Calculated properties

- Nb3C2 (space group Immm): r²SCAN average volume per atom 13 Å³ per atom